Simulation summary

PBEsol+D3(BJ) predicts that a (110)-oriented B2PAs surface in I-42d (11.5 Å thick) has an electron affinity of 5.0 eV.

r²SCAN gives the (11-20) surface of Pb2CdSeTe2 in P3m1 (8.7 Å film) an electron affinity of 3.8 eV.

r²SCAN gives a (010)-oriented barium metavanadate surface in P21/c (5.3 Å thick) an electron affinity of 3.6 eV.

r²SCAN+rVV10 gives an ultrathin sheet of Sn2Ge2S3Se5 (remark: doubtful) an electron affinity of 5.7 eV.

r²SCAN+SOC gives a (100)-oriented BeCu2Br4 surface in I-42m (11.2 Å thick) an electron affinity of 3.2 eV.

PBEsol predicts that a (10-10)-oriented rubidium nickel tribromide surface in P63/mmc (6.3 Å thick) (remark: not the ground state) has an electron affinity of 4.0 eV.

HSE06 predicts that a (11-20)-oriented Cd3HgS2Se2 surface in R3m (6.3 Å thick) has an electron affinity of 4.0 eV.

r²SCAN gives the (110) surface of BeTlCl3 in C2/m (6.8 Å film) an electron affinity of 2.2 eV.

optB88-vdW gives an ultrathin sheet of hafnium disulphide in R-3m (2-layer-thick film) an electron affinity of 5.5 eV.

r²SCAN predicts that a (001)-oriented GeSi2 surface in Pmna (H-terminated 11.0 Å slab) has an electron affinity of 3.7 eV.

HSE06 predicts that a (100)-oriented InGaAl3P5 surface in Imm2 (5.9 Å thick) has an electron affinity of 4.9 eV.

rMS-RPBEl predicts that a (010)-oriented MgCd3HgTe5 surface in Cm (6.9 Å thick) has an electron affinity of 3.5 eV.

rVV10+SOC predicts that a sheet of UO2F2 in R-3m (1 layer) has an electron affinity of 7.2 eV.

HSE06 gives a (010)-oriented anticotunnite lithium sulphide surface (3.8 Å thick) an electron affinity of 1.4 eV.

r²SCAN predicts that a (11-20) film of CaZrP2 (about 9 Å thick (on the ordered crystal's own axes), with Cd for the outermost Ca) has an electron affinity of 4.7 eV.

SOGGA predicts that a (11-20)-oriented La2Pt2SbP surface in P3m1 (6.6 Å thick) has an electron affinity of 3.6 eV.

HISS predicts that the (110) surface of Cd2SSe in I41/amd (3.9 Å film) (remark: doubtful: this k-mesh is coarse for a metal) has an electron affinity of 4.0 eV.

HSE06 gives an ultrathin sheet of InTaOBr4 in C2 (4-layer-thick film) an electron affinity of 5.0 eV.

r²SCAN+SOC gives the (010) surface of KAuCl2 in C2/m (14.8 Å film) an electron affinity of 2.3 eV.

When CdSe (P63mc) is measured, the electron affinity is 4.95 eV (approximate value). LDA gives the (001) surface of CdSe in P42/mnm (8.6 Å film) an electron affinity of 4.4 eV.

r²SCAN predicts that a (100)-oriented AgCuIn2Se4 surface in I-42m (8.9 Å thick) has an electron affinity of 5.1 eV.

r²SCAN+rVV10 predicts that the (001) surface of MgMnF4 in C2/c (7.3 Å film) has an electron affinity of 3.0 eV.

HSE06 gives a (010)-oriented Cu2CdGeSeTe3 surface in Cm (4.3 Å thick) an electron affinity of 3.8 eV.

r²SCAN gives the (11-20) surface of VO in R-3m (5.3 Å film) (remark: doubtful) an electron affinity of 2.7 eV.